Computed values

At the PBEsol level, the band of the antisymmetric N-H stretch of weakly hydrogen-bonded NH2 bonded to Al (3 modes per cell) at the reacting site after the step N-H* + HfCl4 → N-HfCl3* + HCl on (NH$_{2}$ + H)/AlN(10-10) at full coverage (one NH$_{2}$ atop each surface Al, one H atop each surface N) (0.9 nm² cell) (remark: the product may have lower forms) shows a harmonic wavenumber (intensity-weighted mean) of 3451 cm-1. At the PBEsol level, the band of the bend of SiH bonded to three C (10 modes per cell) at the reacting site before the step Si-H* + MoO2Cl2 → Si-MoO2Cl* + HCl on H-terminated 4H-SiC(0001) (one H per surface Si atom) (1.0 nm² cell) shows a harmonic wavenumber (intensity-weighted mean) of 733 cm-1. At the rev-vdW-DF2 level, the band of the Si-Cl stretch of Cl bonded to Si (mixed with the motion of the slab's own bonds; one mode per cell) at the reacting site before the step Cl* + H* → HCl(g) (at the two atoms of one dimer (Si-Cl and Si-H)) on otherwise clean Si(001)-2×1 (2.4 nm² cell) shows a harmonic wavenumber of 496 cm-1. According to rev-vdW-DF2, the band of the antisymmetric Mo-F stretch of F bonded to Mo (2 modes per cell) at the reacting site after the step N-MoF5* + N2H4 → N-MoF4(NHNH2)* + HF (earlier: MoF6 binds at N-H and loses F as HF; one surface proton had also moved) on β-Si3N4(0001) with 6.0 NH2 and 6.0 NH per nm² (1.5 nm² cell) (remark: such values missed their lab check in r2SCAN+rVV10; the product may have lower forms; less sure, as it couples to atoms that were held) has a harmonic wavenumber (intensity-weighted mean) of 486 cm-1.